(110) α-ThSi2-type LaGe2 surface
functional: r2SCAN
specific surface energy: 0.67 J m-2

TaNb15B16 in Cmm2, (111) surface
functional: r2SCAN
specific surface energy: 3.50 J m-2

C15 ZrZn2
functional: r2SCAN
theoretical density: 7.42 g/cm3
energy relative to competing phases: -52 meV atom⁻¹
energy of cohesion: 3.25 eV/atom
DOS at E_F: 0.44 per eV per atom
experiment: density 7.16 g/cm³ (cubic)

FeCo7 in P-6m2
functional: r2SCAN
net spin moment: 1.88 Bohr magnetons per atom

Bi2GeTe4 in R3m
functional: HSE06
calculated lowest direct bandgap: 0.60 eV
experiment: Bi2GeTe4 (R-3m): optical gap 0.23 eV (298 K)

Pt31AuS32 in Immm
functional: r2SCAN
maximum atomic magnetic moment μ_max: 0.21 Bohr magnetons
saturation magnetic polarisation J_s: 0.00 T
min(E_non-FM) − E_FM: -15 meV per magnetic atom

FeSi17N24 in Pm
functional: HSE06
calculated E_gap: 0.93 eV

Sc2Ir3Al in Cmmm, (010) surface
functional: r2SCAN
E_vac − E_F: 4.15 eV